DFT-r2SCAN run on orthorhombic C3 Sc3 W1 (No. 63) finished: orbital-resolved DOS at EF for Sc 3d (eV⁻¹ per Sc atom) = 0.74, orbital-resolved DOS at EF for W 5d (eV⁻¹ per W atom) = 0.77, orbital-resolved DOS at EF for C 2p (eV⁻¹ per C atom) = 0.15
DFT-r2SCAN run on Co6Zn5Ge (P2/m) finished: orbital-resolved DOS at EF for Co 3d (eV⁻¹ per Co atom) = 0.32, orbital-resolved DOS at EF for Zn 3d (eV⁻¹ per Zn atom) = 0.009, orbital-resolved DOS at EF for Ge 4s (eV⁻¹ per Ge atom) = 0.043, orbital-resolved DOS at EF for Ge 4p (eV⁻¹ per Ge atom) = 0.25
DFT-r2SCAN run on cubic Ca6 Ir1 Pt1 Sr2 (No. 225) finished: orbital-resolved DOS at EF for Sr 4d (eV⁻¹ per Sr atom) = 1.12, orbital-resolved DOS at EF for Ca 3d (eV⁻¹ per Ca atom) = 0.40, orbital-resolved DOS at EF for Ir 5d (eV⁻¹ per Ir atom) = 0.26, orbital-resolved DOS at EF for Pt 5d (eV⁻¹ per Pt atom) = 0.11
DFT-r2SCAN run on rhombohedral Cu3 Ni2 Pt1 (No. 166) finished: orbital-resolved DOS at EF for Ni 3d (eV⁻¹ per Ni atom) = 1.16, orbital-resolved DOS at EF for Pt 5d (eV⁻¹ per Pt atom) = 0.40, orbital-resolved DOS at EF for Cu 3d (eV⁻¹ per Cu atom) = 0.19
r2SCAN+rVV10 run on orthorhombic Ba3 S7 Ta2 (No. 65) finished: orbital-resolved DOS at EF for Ba 5d (eV⁻¹ per Ba atom) = 0.078, orbital-resolved DOS at EF for Ta 5d (eV⁻¹ per Ta atom) = 1.00, orbital-resolved DOS at EF for S 3p (eV⁻¹ per S atom) = 0.096
DFT-r2SCAN run on hexagonal Mn6 P4 Zn1 (No. 187) finished: orbital-resolved DOS at EF for Mn 3d (eV⁻¹ per Mn atom) = 0.67, orbital-resolved DOS at EF for Zn 3d (eV⁻¹ per Zn atom) = 0.010, orbital-resolved DOS at EF for P 3p (eV⁻¹ per P atom) = 0.17
r2SCAN+rVV10 run on monoclinic La6 P2 S3 Sb1 (No. 12) finished: orbital-resolved DOS at EF for La 5d (eV⁻¹ per La atom) = 0.54, orbital-resolved DOS at EF for La 4f (eV⁻¹ per La atom) = 0.095, orbital-resolved DOS at EF for Sb 5s (eV⁻¹ per Sb atom) = 0.001, orbital-resolved DOS at EF for Sb 5p (eV⁻¹ per Sb atom) = 0.11, orbital-resolved DOS at EF for P 3p (eV⁻¹ per P atom) = 0.061, orbital-resolved DOS at EF for S 3p (eV⁻¹ per S atom) = 0.051
DFT-r2SCAN run on Y2RuPt (P4/mmm) finished: orbital-resolved DOS at EF for Y 4d (eV⁻¹ per Y atom) = 0.25, orbital-resolved DOS at EF for Ru 4d (eV⁻¹ per Ru atom) = 0.41, orbital-resolved DOS at EF for Pt 5d (eV⁻¹ per Pt atom) = 0.18
DFT-r2SCAN run on orthorhombic Ge4 Li4 Pr3 (No. 71) finished: orbital-resolved DOS at EF for Pr 5d (eV⁻¹ per Pr atom) = 0.38, orbital-resolved DOS at EF for Ge 4s (eV⁻¹ per Ge atom) = 0.008, orbital-resolved DOS at EF for Ge 4p (eV⁻¹ per Ge atom) = 0.33
DFT-r2SCAN run on YFe4As12 (Im-3) finished: orbital-resolved DOS at EF for Y 4d (eV⁻¹ per Y atom) = 0.089, orbital-resolved DOS at EF for Fe 3d (eV⁻¹ per Fe atom) = 0.85, orbital-resolved DOS at EF for As 4s (eV⁻¹ per As atom) = 0.007, orbital-resolved DOS at EF for As 4p (eV⁻¹ per As atom) = 0.11
DFT-r2SCAN run on cubic B1 Sc3 Tl1 (No. 221) finished: orbital-resolved DOS at EF for Sc 3d (eV⁻¹ per Sc atom) = 0.84, orbital-resolved DOS at EF for Tl 6s (eV⁻¹ per Tl atom) = 0.004, orbital-resolved DOS at EF for Tl 6p (eV⁻¹ per Tl atom) = 0.84, orbital-resolved DOS at EF for B 2p (eV⁻¹ per B atom) = 0.44
DFT-r2SCAN run on hexagonal Ir1 Mg3 Sn3 (No. 194) finished: orbital-resolved DOS at EF for Ir 5d (eV⁻¹ per Ir atom) = 0.23, orbital-resolved DOS at EF for Sn 5s (eV⁻¹ per Sn atom) = 0.051, orbital-resolved DOS at EF for Sn 5p (eV⁻¹ per Sn atom) = 0.31
DFT-r2SCAN run on monoclinic Cu6 Si1 Zn3 (No. 11) finished: orbital-resolved DOS at EF for Cu 3d (eV⁻¹ per Cu atom) = 0.081, orbital-resolved DOS at EF for Zn 3d (eV⁻¹ per Zn atom) = 0.008, orbital-resolved DOS at EF for Si 3p (eV⁻¹ per Si atom) = 0.32
DFT-r2SCAN run on Sc4PdZn2Al (R-3m) finished: orbital-resolved DOS at EF for Sc 3d (eV⁻¹ per Sc atom) = 0.74, orbital-resolved DOS at EF for Pd 4d (eV⁻¹ per Pd atom) = 0.17, orbital-resolved DOS at EF for Zn 3d (eV⁻¹ per Zn atom) = 0.014, orbital-resolved DOS at EF for Al 3p (eV⁻¹ per Al atom) = 0.24
DFT-r2SCAN run on cubic Cu3 Mg1 (No. 221) finished: orbital-resolved DOS at EF for Cu 3d (eV⁻¹ per Cu atom) = 0.091
DFT-r2SCAN run on cubic Ta1 Ti1 Zn4 (No. 216) finished: orbital-resolved DOS at EF for Ti 3d (eV⁻¹ per Ti atom) = 0.98, orbital-resolved DOS at EF for Ta 5d (eV⁻¹ per Ta atom) = 1.14, orbital-resolved DOS at EF for Zn 3d (eV⁻¹ per Zn atom) = 0.015
DFT-r2SCAN run on Y3Mg3PdCuAg (P-6) finished: orbital-resolved DOS at EF for Y 4d (eV⁻¹ per Y atom) = 1.35, orbital-resolved DOS at EF for Pd 4d (eV⁻¹ per Pd atom) = 0.12, orbital-resolved DOS at EF for Cu 3d (eV⁻¹ per Cu atom) = 0.090, orbital-resolved DOS at EF for Ag 4d (eV⁻¹ per Ag atom) = 0.051
r2SCAN+rVV10 run on rhombohedral As1 Au1 Bi2 (No. 160) finished: orbital-resolved DOS at EF for Au 5d (eV⁻¹ per Au atom) = 0.074, orbital-resolved DOS at EF for Bi 6s (eV⁻¹ per Bi atom) = 0.025, orbital-resolved DOS at EF for Bi 6p (eV⁻¹ per Bi atom) = 0.48, orbital-resolved DOS at EF for As 4s (eV⁻¹ per As atom) = 0.041, orbital-resolved DOS at EF for As 4p (eV⁻¹ per As atom) = 0.26
DFT-r2SCAN run on orthorhombic Ag1 Pd14 Te1 (No. 38) finished: orbital-resolved DOS at EF for Pd 4d (eV⁻¹ per Pd atom) = 1.19, orbital-resolved DOS at EF for Ag 4d (eV⁻¹ per Ag atom) = 0.088, orbital-resolved DOS at EF for Te 5s (eV⁻¹ per Te atom) = 0.089, orbital-resolved DOS at EF for Te 5p (eV⁻¹ per Te atom) = 0.50
DFT-r2SCAN run on Ba3RhGa3 (C2/m) finished: orbital-resolved DOS at EF for Ba 5d (eV⁻¹ per Ba atom) = 0.53, orbital-resolved DOS at EF for Rh 4d (eV⁻¹ per Rh atom) = 0.52, orbital-resolved DOS at EF for Ga 4s (eV⁻¹ per Ga atom) = 0.031, orbital-resolved DOS at EF for Ga 4p (eV⁻¹ per Ga atom) = 0.64
DFT-r2SCAN run on tetragonal Al1 Au4 Ba2 Ge3 (No. 115) finished: orbital-resolved DOS at EF for Ba 5d (eV⁻¹ per Ba atom) = 0.47, orbital-resolved DOS at EF for Au 5d (eV⁻¹ per Au atom) = 0.12, orbital-resolved DOS at EF for Al 3p (eV⁻¹ per Al atom) = 0.50, orbital-resolved DOS at EF for Ge 4s (eV⁻¹ per Ge atom) = 0.048, orbital-resolved DOS at EF for Ge 4p (eV⁻¹ per Ge atom) = 0.52
r2SCAN+rVV10 run on CaAgSnTe3 (P21/m) finished: orbital-resolved DOS at EF for Ag 4d (eV⁻¹ per Ag atom) = 0.088, orbital-resolved DOS at EF for Ca 3d (eV⁻¹ per Ca atom) = 0.17, orbital-resolved DOS at EF for Sn 5s (eV⁻¹ per Sn atom) = 0.43, orbital-resolved DOS at EF for Sn 5p (eV⁻¹ per Sn atom) = 0.061, orbital-resolved DOS at EF for Te 5s (eV⁻¹ per Te atom) = 0.009, orbital-resolved DOS at EF for Te 5p (eV⁻¹ per Te atom) = 0.58
DFT-r2SCAN run on Mg2PdIn5 (Cmcm) finished: orbital-resolved DOS at EF for Pd 4d (eV⁻¹ per Pd atom) = 0.13, orbital-resolved DOS at EF for In 5s (eV⁻¹ per In atom) = 0.11, orbital-resolved DOS at EF for In 5p (eV⁻¹ per In atom) = 0.32
DFT-r2SCAN run on tetragonal Cr1 In2 Ni9 (No. 123) finished: orbital-resolved DOS at EF for Cr 3d (eV⁻¹ per Cr atom) = 0.97, orbital-resolved DOS at EF for Ni 3d (eV⁻¹ per Ni atom) = 0.98, orbital-resolved DOS at EF for In 5s (eV⁻¹ per In atom) = 0.040, orbital-resolved DOS at EF for In 5p (eV⁻¹ per In atom) = 0.12